Simulation summary

gaseous InFCl2⁺, doublet, cation of: dichlorofluoroindium | ωB97X-D3(BJ) | Hirshfeld charge on the In atom 1.03 e | Hirshfeld charge on the F atom -0.24 e | Hirshfeld charge on each Cl atom 0.10 e | Hirshfeld spin population on the In atom 0.00 | Hirshfeld spin population on the F atom 0.00 | Hirshfeld spin population on each Cl atom 0.50
gaseous InCl2(NC4H8)⁻, doublet, anion of: dichloro(pyrrolidino)indium | ωB97X-D3(BJ) | Hirshfeld charge on the In atom 0.27 e | Hirshfeld charge on each Cl atom -0.43 e | Hirshfeld charge on the pyrrolidino ligand -0.40 e | Hirshfeld spin population on the In atom 0.62 | Hirshfeld spin population on each Cl atom 0.09 | Hirshfeld spin population on the pyrrolidino ligand 0.20
gaseous InMeF, name: fluoro(methyl)indium | ωB97X-D3(BJ) | Hirshfeld charge on the In atom 0.51 e | Hirshfeld charge on the methyl ligand -0.10 e | Hirshfeld charge on the F atom -0.40 e | Hirshfeld spin population on the In atom 0.65 | Hirshfeld spin population on the methyl ligand 0.29 | Hirshfeld spin population on the F atom 0.06
gaseous InMe(dmp), name: (3-dimethylaminopropyl)(methyl)indium | ωB97X-D3(BJ) | Hirshfeld charge on the In atom 0.24 e | Hirshfeld charge on the methyl ligand -0.23 e | Hirshfeld charge on the 3-dimethylaminopropyl ligand -0.01 e | Hirshfeld spin population on the In atom 0.71 | Hirshfeld spin population on the methyl ligand 0.12 | Hirshfeld spin population on the 3-dimethylaminopropyl ligand 0.17
gaseous InH(NEt2)⁻, singlet, anion of: (diethylamido)hydridoindium | ωB97X-D3(BJ) | Hirshfeld charge on the In atom -0.19 e | Hirshfeld charge on the lone H on the central In -0.27 e | Hirshfeld charge on the diethylamido ligand -0.54 e
gaseous InO2⁻, singlet, anion of: indium dioxide | ωB97X-D3(BJ) | Hirshfeld charge on the In atom 0.40 e | Hirshfeld charge on each O atom -0.70 e
gaseous InEt2(hmds), name: (bis(trimethylsilyl)amido)diethylindium (INCA-1) | ωB97X-D3(BJ) | Hirshfeld charge on the In atom 0.58 e | Hirshfeld charge on each ethyl ligand -0.15 e | Hirshfeld charge on the bis(trimethylsilyl)amido ligand -0.27 e
gaseous In(MeCp)Me⁺, singlet, cation of: methyl(methylcyclopentadienyl)indium | ωB97X-D3(BJ) | Hirshfeld charge on the In atom 0.72 e | Hirshfeld charge on the methylcyclopentadienyl ligand 0.23 e | Hirshfeld charge on the methyl ligand 0.05 e
gaseous InCl(NEtMe)⁻, singlet, anion of: chloro(ethylmethylamido)indium | ωB97X-D3(BJ) | Hirshfeld charge on the In atom 0.00 e | Hirshfeld charge on the Cl atom -0.50 e | Hirshfeld charge on the ethylmethylamido ligand -0.50 e
gaseous InCl3(OMe2), name: trichloro(dimethyl ether)indium | ωB97X-D3(BJ) | Hirshfeld charge on the In atom 0.56 e | least positive Hirshfeld charge on one Cl atom -0.28 e | most positive Hirshfeld charge on one Cl atom -0.26 e | Hirshfeld charge on the dimethyl ether ligand 0.24 e
gaseous InMeCl2, name: dichloro(methyl)indium | ωB97X-D3(BJ) | Hirshfeld charge on the In atom 0.64 e | Hirshfeld charge on the methyl ligand -0.10 e | Hirshfeld charge on each Cl atom -0.28 e
gaseous InCl3(thf)⁺, doublet, cation of: trichloro(tetrahydrofuran)indium | ωB97X-D3(BJ) | Hirshfeld charge on the In atom 0.70 e | least positive Hirshfeld charge on one Cl atom -0.14 e | most positive Hirshfeld charge on one Cl atom 0.02 e | Hirshfeld charge on the tetrahydrofuran ligand 0.40 e | Hirshfeld spin population on the In atom 0.01 | lowest Hirshfeld spin population on one Cl atom 0.00
gaseous In(iPr-fmd)2, name: bis(N,N'-diisopropylformamidinato)indium | ωB97X-D3(BJ) | Hirshfeld charge on the In atom 0.39 e | Hirshfeld charge on each N,N'-diisopropylformamidinato ligand -0.20 e | Hirshfeld spin population on the In atom 0.71 | Hirshfeld spin population on each N,N'-diisopropylformamidinato ligand 0.14
gaseous InBr3(OMe2)⁻, doublet, in loosely held pieces, anion of: tribromo(dimethyl ether)indium | ωB97X-D3(BJ) | Hirshfeld charge on the In atom 0.21 e | least positive Hirshfeld charge on one Br atom -0.39 e | most positive Hirshfeld charge on one Br atom -0.37 e | Hirshfeld spin population on the In atom 0.62 | Hirshfeld spin population on each Br atom 0.12
gaseous InCl2(SMe)⁺, doublet, cation of: dichloro(methanethiolato)indium | ωB97X-D3(BJ) | Hirshfeld charge on the In atom 0.75 e | least positive Hirshfeld charge on one Cl atom -0.12 e | most positive Hirshfeld charge on one Cl atom -0.11 e | Hirshfeld charge on the methanethiolato ligand 0.48 e | Hirshfeld spin population on the In atom 0.03 | Hirshfeld spin population on each Cl atom 0.00
gaseous InMe2Br⁺, doublet, cation of: bromodimethylindium | ωB97X-D3(BJ) | Hirshfeld charge on the In atom 0.78 e | least positive Hirshfeld charge on one methyl ligand 0.05 e | most positive Hirshfeld charge on one methyl ligand 0.23 e | Hirshfeld charge on the Br atom -0.05 e | Hirshfeld spin population on the In atom 0.12 | lowest Hirshfeld spin population on one methyl ligand 0.08
gaseous InH2(NH3)⁺, singlet, cation of: amminedihydridoindium | ωB97X-D3(BJ) | Hirshfeld charge on the In atom 0.78 e | Hirshfeld charge on each lone H on the central In -0.06 e | Hirshfeld charge on the ammine ligand 0.35 e
gaseous InH2(SiMe3)⁻, doublet, anion of: dihydrido(trimethylsilyl)indium | ωB97X-D3(BJ) | Hirshfeld charge on the In atom -0.18 e | Hirshfeld charge on each lone H on the central In -0.23 e | Hirshfeld charge on the trimethylsilyl ligand -0.37 e | Hirshfeld spin population on the In atom 0.76 | Hirshfeld spin population on each lone H on the central In 0.04 | Hirshfeld spin population on the trimethylsilyl ligand 0.16